Computed values

Crystal  Symmetry  Case  Method  Remark  Defect formation energy [eV]
In₄NPAs₂  P1  neutral O interstitial, 32-atom cell, from the pure elements  r²SCAN  -  -1.65
sodium hydrosulfide  P2₁/m  neutral missing Na atom, 36-atom cell, from the pure elements  r²SCAN  -  3.67
Zn₃InAlO₆  R3m  neutral missing O atom (site 4 of 6), 33-atom cell, from the pure elements  r²SCAN  -  6.61
InCuGa2O4  P-6m2  neutral In-on-Cu antisite, 32-atom cell, from the pure elements  MACE-MPA-0 (machine-learned potential)  -  0.94
ThB6  Pm-3m  neutral H interstitial, 28-atom cell, B-rich  MS2  doubtful: it includes the strain energy of another functional's geometry  0.98
SnSi₂Ge₃  P3m1  neutral missing Si atom (site 2 of 2), 24-atom cell, from the pure elements  GGA-PBEsol  -  2.13
zinc germanium nitride  P3m1  neutral H interstitial, 36-atom cell, from the pure elements  PET-OMat-S+D3(BJ) (machine-learned potential)  -  0.27
CaZn₂Sb₂  P3̄m1  neutral missing Ca atom, 30-atom cell, from the pure elements  GGA-PBEsol  -  2.90
silicon carbide  P6₃/mmc  neutral missing Si atom, 36-atom cell, Si-rich  revPBE  doubtful: it includes the strain energy of another functional's geometry  1.88
HfO2  Pca21  neutral O interstitial, 24-atom cell, Hf-rich  BLYP  doubtful: it includes the strain energy of another functional's geometry  8.08
Nb₆BiSb  Pm3̄  neutral Nb on the Bi site, 32-atom cell, from the pure elements  PET-OMat-S (machine-learned potential)  -  -0.08
germanium nitride  I4̄3d  neutral Ge self-interstitial, 28-atom cell, Ge-rich  rev-vdW-DF2  doubtful: it includes the strain energy of another functional's geometry  7.62
Zn6S4SeTe  P3m1  neutral Te-on-Zn antisite (site 4 of 6), 36-atom cell, from the pure elements  GGA-PBEsol  -  3.35
C54 titanium disilicide  Fddd  neutral missing Si atom, under -3% of biaxial strain in the (010) plane, 36-atom cell, Si-rich  GGA-PBE  -  2.34
Cd₄Hg₂S₃Se₃  P3m1  neutral Li interstitial, 36-atom cell, from the pure elements  LAK  doubtful: it includes the strain energy of another functional's geometry  -0.74
KCrP₂S₇  C2  neutral S self-interstitial, 33-atom cell, from the pure elements  GGA-PBE  -  0.77
epsilon-hafnium dihydride  -  neutral missing Hf atom, 48-atom cell, H-rich  PET-OMAD-S (machine-learned potential)  -  0.20
dihafnium sulfide  P6₃/mmc  neutral missing Hf atom, 24-atom cell, S-rich  GGA-PBE  -  1.28
Ta₅NbN₆  P6̄  neutral missing Ta atom (site 2 of 4), 36-atom cell, from the pure elements  LAK  doubtful: it includes the strain energy of another functional's geometry  3.25
InAs  P3m1  neutral In vacancy, 36-atom cell, As-rich  PET-OMat-S (machine-learned potential)  -  2.63
IrPdGe  P4/nmm  neutral missing Ge atom, 24-atom cell, from the pure elements  GGA-PBEsol  doubtful: the cell's symmetry or starting geometry may have kept it from a lower structure  3.41
Ca₂HfZrS₆  R3  neutral Ca self-interstitial, 30-atom cell, from the pure elements  GGA-PBE  -  -1.71
Sn₂SSe₃  P1̄  neutral missing Se atom (site 2 of 3), 24-atom cell, from the pure elements  PET-OMAD-S+D3(BJ) (machine-learned potential)  -  1.51
InGaAl2N4  Cm  neutral Al-on-Ga antisite, 32-atom cell, from the pure elements  optB88-vdW  doubtful: it includes the strain energy of another functional's geometry  -2.43
B20 PtAl  P2₁3  neutral B interstitial, 32-atom cell, Al-rich  r²SCAN  -  2.82
CdBe3SSe3  R3m  neutral Se-on-S antisite, 32-atom cell, from the pure elements  GGA-PBEsol  -  0.39
B1 zinc oxide  -  neutral missing Zn atom, 54-atom cell, O-rich  r²SCAN  -  1.40
HfZr2TiSi4  Pm  neutral Si interstitial, 32-atom cell, from the pure elements  PET-OMAD-S (machine-learned potential)  -  3.64
Sc₂AlN₃  C2/m  neutral missing N atom (site 2 of 4), 24-atom cell, from the pure elements  GGA-PBEsol  -  3.16
TaNbC  C2/m  neutral missing Nb atom, under +1.5% of biaxial strain in the (11-20) plane, 24-atom cell, from the pure elements  r2SCAN+D3(BJ)+SOC  doubtful: it includes the strain energy of another functional's geometry  5.29
Na2Zn2O3  P21/c  neutral O vacancy (3-fold site), 28-atom cell, from the pure elements  GGA-PBEsol  -  3.71
HfZrS₄  -  neutral missing S atom (next to 2 Hf and 1 Zr) in a sheet, 36-atom cell, from the pure elements  GGA-PBE  doubtful: it includes the strain energy of another functional's geometry  3.20